Al3 N3 O1 Zn1 in P3m1 / r²SCAN / mean atomic volume 11 Å³ per atom
La1 Sb1 Te1 in P21/m / optB86b-vdW / mean atomic volume 31 Å³ per atom
CuTiO3 (copper(II) titanate) in Ibca / r2SCAN+U / mean atomic volume 11 Å³ per atom
Lu1 Na2 O2 in P-3m1 / r2SCAN+rVV10 / mean atomic volume 17 Å³ per atom
Ni2 S6 Zr3 in P31m / r2SCAN+rVV10 / mean atomic volume 18 Å³ per atom
Ge1 Mg1 Se3 in Pm / r2SCAN+rVV10 / mean atomic volume 25 Å³ per atom
As4 Ga2 Mg1 Si1 in Pmn21 / r2SCAN+rVV10 / mean atomic volume 23 Å³ per atom
HgZnSi2As4 in Pc / HSEsol / mean atomic volume 22 Å³ per atom
Sc2N4Te in Fd-3m / r²SCAN / mean atomic volume 13 Å³ per atom
Ba1 Bi4 O15 Sn4 in Cmc21 / r²SCAN / mean atomic volume 14 Å³ per atom
Ba11InSb2As7 in Iba2 / r2SCAN+rVV10 / mean atomic volume 35 Å³ per atom
Li2GeS3 (lithium metathiogermanate) in P61 / r²SCAN / mean atomic volume 20 Å³ per atom